First-principles data

single Mo adatom on one layer of pseudomorphic Pt on Ir(111)
functional: transition-state theory on r2SCAN+rVV10
remark: not checked against measurements; functionals disagree on its spin; the added element's arrangement is assumed
hopping rate per path in the easiest direction at 25 °C: 4.4e+09 s⁻¹
hopping rate per path in the easiest direction at 100 °C: 1.5e+10 s⁻¹
hopping rate per path in the easiest direction at 250 °C: 6.1e+10 s⁻¹

Mo monomer on Cu(111) with a quarter of the first-layer atoms replaced by Ga
functional: transition-state theory on PBEsol with r2SCAN+rVV10's prefactor
remark: not checked against measurements; the added element's arrangement is assumed; only a scale, as the barrier is under 3 kT
hopping rate per path in the easiest direction at 250 °C: 6.5e+10 s⁻¹
hopping rate per path in the easiest direction at 400 °C: 1.2e+11 s⁻¹

W monomer on Ru(0001) with a quarter of the first-layer atoms replaced by Ni
functional: transition-state theory on RPBE with r2SCAN+rVV10's prefactor
remark: not checked against measurements; the added element's arrangement is assumed
hopping rate per path in the easiest direction at 25 °C: 0.0029 s⁻¹
hopping rate per path in the easiest direction at 100 °C: 2.9 s⁻¹
hopping rate per path in the easiest direction at 250 °C: 7800 s⁻¹
hopping rate per path in the easiest direction at 400 °C: 610000 s⁻¹

single Pt atom adsorbed on the pristine β-Si3N4(0001) surface
functional: transition-state theory on HSE06//r2SCAN+rVV10 with r2SCAN+rVV10's prefactor
remark: the same calculation in r2SCAN+rVV10 missed its lab check on barriers; the surface is metastable, as it has a lower form
hopping rate per path in the easiest direction at 25 °C: 1.7e-22 s⁻¹
hopping rate per path in the easiest direction at 100 °C: 1.4e-15 s⁻¹
hopping rate per path in the easiest direction at 250 °C: 1e-07 s⁻¹
hopping rate per path in the easiest direction at 400 °C: 0.0023 s⁻¹

Cu monomer on Co(0001) with a quarter of the first-layer atoms replaced by Au
functional: transition-state theory on r2SCAN+rVV10 with RPBE's prefactor
remark: not checked against measurements; the added element's arrangement is assumed
hopping rate per path in the easiest direction at 25 °C: 4.3e+07 s⁻¹
hopping rate per path in the easiest direction at 100 °C: 3.9e+08 s⁻¹
hopping rate per path in the easiest direction at 250 °C: 4.8e+09 s⁻¹
hopping rate per path in the easiest direction at 400 °C: 2e+10 s⁻¹

lone Pt atom on otherwise adsorbate-free θ-TaN(0001) with Ta as the outermost layer
functional: transition-state theory on RPBE with rev-vdW-DF2's prefactor
remark: the same calculation in r2SCAN+rVV10 missed its lab check on barriers
hopping rate per path in the easiest direction at 25 °C: 7300 s⁻¹
hopping rate per path in the easiest direction at 100 °C: 360000 s⁻¹
hopping rate per path in the easiest direction at 250 °C: 3.1e+07 s⁻¹
hopping rate per path in the easiest direction at 400 °C: 3.7e+08 s⁻¹

homoepitaxial Ti adatom on Ti(0001) under 1.5% biaxial compressive strain
functional: transition-state theory on PBEsol
remark: not checked against measurements
hopping rate per path in the easiest direction at 25 °C: 1.8e+10 s⁻¹

a single F adatom on bare β-Mo2N(001)
functional: transition-state theory on RPBE with rev-vdW-DF2's prefactor
remark: the same calculation in r2SCAN+rVV10 missed its lab check on barriers
hopping rate per path in the easiest direction at 25 °C: 630000 s⁻¹
hopping rate per path in the easiest direction at 100 °C: 1.4e+07 s⁻¹
hopping rate per path in the easiest direction at 250 °C: 5.2e+08 s⁻¹
hopping rate per path in the easiest direction at 400 °C: 3.8e+09 s⁻¹

Mo/Pt(100) (single adatom)
functional: transition-state theory on RPBE with r2SCAN+rVV10's prefactor
remark: the same calculation in r2SCAN+rVV10 missed its lab check on barriers; the adatom is metastable, as it's lower once it enters or rearranges the surface
hopping rate per path in the easiest direction at 25 °C: 1.7e-16 s⁻¹
hopping rate per path in the easiest direction at 100 °C: 9.1e-11 s⁻¹
hopping rate per path in the easiest direction at 250 °C: 0.00030 s⁻¹
hopping rate per path in the easiest direction at 400 °C: 1.3 s⁻¹

a single Mo adatom on Ta(110) with Ti in a quarter of its top layer
functional: transition-state theory on r2SCAN+rVV10 with PBEsol's prefactor
remark: not checked against measurements; the slab's magnetism may be an artefact; the added element's arrangement is assumed
hopping rate per path in the easiest direction at 25 °C: 4.1 s⁻¹
hopping rate per path in the easiest direction at 100 °C: 930 s⁻¹
hopping rate per path in the easiest direction at 250 °C: 460000 s⁻¹
hopping rate per path in the easiest direction at 400 °C: 1.4e+07 s⁻¹

single Mo adatom on 2 ML pseudomorphic Nb/Mo(110)
functional: transition-state theory on r2SCAN+rVV10
remark: not checked against measurements; the added element's arrangement is assumed
hopping rate per path in the easiest direction at 25 °C: 4.1e+07 s⁻¹
hopping rate per path in the easiest direction at 100 °C: 3.5e+08 s⁻¹
hopping rate per path in the easiest direction at 250 °C: 4.1e+09 s⁻¹
hopping rate per path in the easiest direction at 400 °C: 1.6e+10 s⁻¹

Pt on graphene (one adsorbed atom)
functional: transition-state theory on rev-vdW-DF2 with r2SCAN+rVV10's prefactor
remark: the same calculation in r2SCAN+rVV10 missed its lab check on barriers
hopping rate per path in the easiest direction at 25 °C: 5.1e+09 s⁻¹
hopping rate per path in the easiest direction at 100 °C: 1.7e+10 s⁻¹
hopping rate per path in the easiest direction at 250 °C: 6.7e+10 s⁻¹

isolated Al adatom on single-layer MoS2
functional: transition-state theory on HSE06//r2SCAN+rVV10 with r2SCAN+rVV10's prefactor
remark: the same calculation in r2SCAN+rVV10 missed its lab check on barriers; the program warned about an electronic state
hopping rate per path in the easiest direction at 25 °C: 1.7e+10 s⁻¹
hopping rate per path in the easiest direction at 100 °C: 5.3e+10 s⁻¹
hopping rate per path in the easiest direction at 250 °C: 2e+11 s⁻¹

one adsorbed Cu atom on the bare (100) surface of MgO
functional: transition-state theory on rev-vdW-DF2 with r2SCAN+rVV10's prefactor
remark: the same calculation in r2SCAN+rVV10 missed its lab check on barriers
hopping rate per path in the easiest direction at 25 °C: 18000 s⁻¹
hopping rate per path in the easiest direction at 100 °C: 730000 s⁻¹
hopping rate per path in the easiest direction at 250 °C: 4.9e+07 s⁻¹
hopping rate per path in the easiest direction at 400 °C: 5.1e+08 s⁻¹

one adsorbed H atom on the bare (100) surface of TiN
functional: transition-state theory on RPBE with r2SCAN+rVV10's prefactor
remark: the same calculation in r2SCAN+rVV10 missed its lab check on barriers; the program warned about an electronic state
hopping rate per path in the easiest direction at 25 °C: 10000 s⁻¹
hopping rate per path in the easiest direction at 100 °C: 650000 s⁻¹
hopping rate per path in the easiest direction at 250 °C: 7.7e+07 s⁻¹
hopping rate per path in the easiest direction at 400 °C: 1.1e+09 s⁻¹

a single Ni adatom on monolayer 1T-HfS2
functional: transition-state theory on rev-vdW-DF2 with r2SCAN+rVV10's prefactor
remark: the same calculation in r2SCAN+rVV10 missed its lab check on barriers
hopping rate per path in the easiest direction at 25 °C: 0.00048 s⁻¹
hopping rate per path in the easiest direction at 100 °C: 0.77 s⁻¹
hopping rate per path in the easiest direction at 250 °C: 3400 s⁻¹
hopping rate per path in the easiest direction at 400 °C: 360000 s⁻¹